{"formula": "Ag1 Mn6 N2 Zn1", "sg": "No. 123", "xc": "DFT-LDA", "lattice constant a [Å]": 3.722, "lattice constant c [Å]": 7.552, "density [g/cm³]": 8.425, "mean distance to the nearest neighbour [Å]": 2.015, "shortest distance from Mn to its first shell of neighbours [Å]": 1.865, "longest distance from Mn to its first shell of neighbours [Å]": 1.906}